Formula  Functional  Remark  Result  lab value
F-43m InP(100) on F-43m InAs(100), fit 4  HSE06  this method missed its lab check  E_c(film) - E_c(substrate) 0.73 eV  the interface of InP with InAs: conduction band offset = 0.5 eV (InP's edge is the higher)
TiCu₂Al/cadmium selenide (0001) Schottky contact  r²SCAN  -  γ_int 0.18 J/m^2  -
Zr₃O(10-11) deposited on AuSn(10-10)  r²SCAN+rVV10  -  ideal work of separation (W_sep) 2.96 J/m^2; shortest nearest-neighbor distance across the interface 2.77 Å; V_CPD -1.20 eV  -
osmium(0001) in contact with ditungsten boride (101) (CuAl2 structure)  r²SCAN+rVV10  -  separation work 5.74 J/m^2; W_adh (upper limit 2 × metal surface energy) 5.74 J/m^2; Young contact angle θ_Y 55 degrees; equilibrium interfacial distance d_0 1.97 Å  -
crystalline TaAlC₂/a-HfSiO₄ gate stack, with 7 O/nm² at the interface  r²SCAN  a learned potential made the glass  vacuum WF of the gate electrode with the dielectric removed 4.995 eV  -
R-3m LiPb(01-12) on F-43m ScNiSb(110)  r²SCAN+rVV10  this method failed a lab check: work of separation  ideal work of separation (W_sep) 1.53 J/m^2  -
niobium dioxide (100)/indium nitride (10-10) heterojunction  r²SCAN+rVV10 with HSE06 band edges  -  E_v(film) - E_v(substrate) 0.37 eV; E_c(film) - E_c(substrate) 1.20 eV  -
IrGe(101) deposited on vanadium(111)  r²SCAN+rVV10  -  ideal work of separation (W_sep) 5.17 J/m^2; shortest nearest-neighbor distance across the interface 2.36 Å; V_CPD 1.07 eV  -
Fm-3m K2O(110) on R-3 MgPSe3(0001)  r²SCAN+rVV10 with HSE06 band edges  -  E_v(film) - E_v(substrate) 1.26 eV; E_c(film) - E_c(substrate) 1.47 eV  -
Fm-3m Au(110) on F-43m InP(110)  r²SCAN+rVV10 with HSE06 band edges  this method failed a lab check: a barrier's change between two metals on one substrate  n-type SBH 0.39 eV; p-type SBH 0.99 eV  Au on InP: Schottky barrier for electrons = 0.5 eV, Schottky barrier for holes = 0.77 eV ((-1-1-1) face, 300 K, p-type, chemically etched surface, photoresponse)
aluminum arsenide/aluminum phosphide heterojunction, (001) orientation, at the in-plane lattice constant of In₀.₁₈₇₅Al₀.₈₁₂₅P  HSE06 + spin-orbit coupling  -  E_c(second layer) - E_c(first layer) -0.257 eV; E_v(first layer) - E_v(second layer) 0.555 eV; theoretical band gap E_g of the first layer 1.799 eV; theoretical band gap E_g of the second layer 2.097 eV  -
amorphous Ti0.7Sm0.3O1.85 on 4H-SiC  r²SCAN with hybrid band edges  a learned potential made the glass; this method failed a lab check: barrier for electrons; 4f levels left out  ΔE_c (insulator relative to the semiconductor) -0.332 eV  -